Simulation summary

InGaCdO4 [R3m], neutral In monovacancy, 28-atom host supercell | PBEsol | net spin magnetisation per cell 3 μB | maximum local spin moment 0.420 μB
Ta2NbAl9 [C2/m], (100) slab, film thickness 20.4 Å | PBE | N(E) within ~0.2 eV of EF 0.325 states/eV per atom
ordered MgGe0.5Sn0.25Si0.25N2 [P1] | LDA | energy relative to the composition-weighted average of Mg2GeSiN4 and Mg2GeSnN4 in their Pc forms 18.25 meV per atom
GeSiO4 [P-421m], (001) surface, 16.7 Å film | HSE06@PBE | calculated bandgap 2.87 eV